First-principles data

Ru diffusion along the coincidence interface of Rh(111) with Si-terminated 3C-SiC(111) (matched at 4:3 surface cells, rotated by 30°, SiC strained by 0.7% and 0.7%) was studied in GGA-PBEsol (remark: the same calculation in r2SCAN missed its lab check; an idealized interface; not relaxed in its magnetic state), where its segregation energy from the energetically most favorable site in bulk rhodium (negative if exothermic) equals 0.01 eV.
diffusion of La along the Rh(111)–α-Al₂O₃(0001) coincidence boundary, Al₂O₃ being Al-terminated (matched at 3:1 surface cells, rotated by 30°, Al2O3 strained by -2.2% and -2.2%) was studied in r2SCAN meta-GGA (remark: this method missed its lab check; an idealized interface; the cell's two interfaces act on each other across the thin layer), where its segregation energy from the energetically most favorable site in bulk rhodium (negative if exothermic) equals -3.26 eV.
Within r2SCAN meta-GGA, Y diffusion along the coincident-site Rh(111)/SiO₂(0001) heterointerface (O-terminated α-quartz SiO₂) (matched at 13:4 surface cells, rotated by 13.9°, SiO2 strained by -1.5% and -1.5%) (remark: this method missed its lab check; an idealized interface; metastable, as the host can rebuild around the defect; the defect probably lies lower away from the interface) is found to have a segregation energy from the energetically most favorable site in bulk rhodium (negative if exothermic) of -4.79 eV.
H diffusion along the Rh Σ5(001) twist GB (fcc) was studied in r2SCAN meta-GGA (remark: this method missed its lab check), where its segregation energy from the energetically most favorable site in bulk rhodium (negative if exothermic) equals -0.29 eV.
Mg diffusing along the Rh(111)/TiN(111) CSL interface (Ti termination) (matched at 16:13 surface cells, rotated by 13.9°, TiN strained by -0.4% and -0.4%) was studied in RPBE (remark: the same calculation in r2SCAN missed its lab check; an idealized interface; metastable, as the host can rebuild around the defect), where its segregation energy from the energetically most favorable site in bulk rhodium (negative if exothermic) equals -0.14 eV.